Computed values

Compound	Space group	Theory	Remark	ΔE<sub>mix</sub> vs. P63mc SiC and P63mc GeC [meV per atom]
ordered Si<sub>0.25</sub>Ge<sub>0.75</sub>C	Cm, #8	SCAN	doubtful: it includes the strain energy of another functional's geometry	11.19